Simulation summary

a Ru adatom on Cu(110) was studied in r2SCAN+rVV10 (remark: this method missed its lab check on metal adatoms; the adatom is metastable, as it's lower once it enters or rearranges the surface), where its adatom binding energy relative to the free atom (negative = bound) equals -4.434 eV.

a Rh self-adatom on Rh(111) with 25 at.% Ru in the outermost layer was studied in DFT-PBEsol (remark: the same calculation in r2SCAN+rVV10 missed its lab check on metal adatoms; the added element's arrangement is assumed), where its adatom binding energy relative to the free atom (negative = bound) equals -5.271 eV.

Within RPBE, an isolated Ru adatom on Mo(110) whose top layer contains Bi at a fraction of 1/4 (remark: the same calculation in r2SCAN+rVV10 missed its lab check on metal adatoms; the adatom is metastable, as it's lower once it enters or rearranges the surface; the adatom is partly embedded, or the surface buckles under it; the added element's arrangement is assumed) is found to have an adatom binding energy relative to the free atom (negative = bound) of -4.721 eV.

Within r2SCAN+rVV10, a Ru self-adatom on Ru(0001) with 25 at.% Bi in the outermost layer (remark: this method missed its lab check on metal adatoms; the program warned about an electronic state; the slab's magnetism may be an artefact; the clean slab's structure differs between functionals; the added element's arrangement is assumed) is found to have an adatom binding energy relative to the free atom (negative = bound) of -4.736 eV.

W/MgO(100) (single adatom, bare surface) was studied in r2SCAN+rVV10 (remark: this method missed its lab check on metal adatoms), where its adatom binding energy relative to the free atom (negative = bound) equals -1.375 eV.

one H atom adsorbed on clean p(2×2)-reconstructed Si(100) with asymmetric dimers was studied in DFT-PBEsol (remark: not checked against measurements), where its adatom binding energy relative to the free atom (negative = bound) equals -3.248 eV.

a single Mo adatom on Co(0001) with Pt in a quarter of its top layer was studied in RPBE (remark: the same calculation in r2SCAN+rVV10 missed its lab check on metal adatoms; functionals disagree on its spin; the added element's arrangement is assumed), where its adatom binding energy relative to the free atom (negative = bound) equals -3.475 eV.

a single Ru adatom on Ta(110) was studied in RPBE (remark: the same calculation in r2SCAN+rVV10 missed its lab check on metal adatoms), where its adatom binding energy relative to the free atom (negative = bound) equals -6.422 eV.

Within DFT-PBEsol, a Mn adatom on Ir(111) (remark: the same calculation in r2SCAN+rVV10 missed its lab check on metal adatoms) is found to have an adatom binding energy relative to the free atom (negative = bound) of -4.198 eV.

Within rev-vdW-DF2, a single Co adatom on bare TiC(100) (remark: the same calculation in r2SCAN+rVV10 missed its lab check on metal adatoms) is found to have an adatom binding energy relative to the free atom (negative = bound) of -3.388 eV.

Ru_1/α-Al₂O₃(0001) (adatom on the bare support) was studied in r2SCAN+rVV10 (remark: this method missed its lab check on metal adatoms; functionals disagree on its spin), where its adatom binding energy relative to the free atom (negative = bound) equals -1.844 eV.

Within DFT-PBEsol, Pt/GaN(101̄0) (single adatom, bare surface) (remark: the same calculation in r2SCAN+rVV10 missed its lab check on metal adatoms) is found to have an adatom binding energy relative to the free atom (negative = bound) of -4.233 eV.

Within r2SCAN+rVV10, the nitrogen adatom on graphene (remark: not checked against measurements) is found to have an adatom binding energy relative to the free atom (negative = bound) of -0.412 eV.

Within DFT-PBEsol, a single Cu adatom on bare monoclinic HfO2(-111) (remark: the same calculation in r2SCAN+rVV10 missed its lab check on metal adatoms) is found to have an adatom binding energy relative to the free atom (negative = bound) of -1.506 eV.

a Ru adatom on Ti(0001) was studied in DFT-PBEsol (remark: the same calculation in r2SCAN+rVV10 missed its lab check on metal adatoms; the program warned about an electronic state), where its adatom binding energy relative to the free atom (negative = bound) equals -7.965 eV.

Within r2SCAN+rVV10, a single Mo adatom on one layer of pseudomorphic Au on W(110) (remark: this method missed its lab check on metal adatoms; the added element's arrangement is assumed) is found to have an adatom binding energy relative to the free atom (negative = bound) of -2.747 eV.